| Crystal | Case | Method | Remark | A(⁴⁵Sc) principal value of smallest magnitude [MHz] | ⁴⁵Sc A-tensor principal component of intermediate magnitude [MHz] | Principal ⁴⁵Sc hyperfine coupling constant (largest in magnitude) [MHz] | Core-polarisation contribution to A_iso(⁴⁵Sc) [MHz] |
|---|---|---|---|---|---|---|---|
| monoclinic HfO2 | nearest-neighbor S_O–Sc_Hf pair, charge 0, spin 1/2, on the O site with 3 Hf at a mean 2.08 Å, about C1 symmetry, nucleus: Sc with 6 O at 2.06 to 2.39 Å and 1 S at 2.41 Å, part of the defect, 2.41 Å from the atom with the most spin | HSE06 | transition-metal guests' couplings missed their lab check; this charge is never the stable one | 6.06 | 6.78 | 20.9 | -1.80 |